Simulation summary

| crystal | case | method | minimum Zn–Zn distance within the cluster [angstrom] | nearest-neighbor distance to a surface Ga atom [angstrom] | net Bader charge of the cluster [e] | ms of the cluster (Hirshfeld, net) [μB] | cluster–support adhesion energy, E_adh (gas-phase cluster fixed in the adsorbed geometry as reference, positive for binding) [eV] |
|---|---|---|---|---|---|---|---|
| Zn2 cluster adsorbed on clean GaAs(110) | most stable three-dimensional or standing geometry | r2SCAN+rVV10 | 2.52 | 2.47 | 0.32 | 0.0 | 1.56 |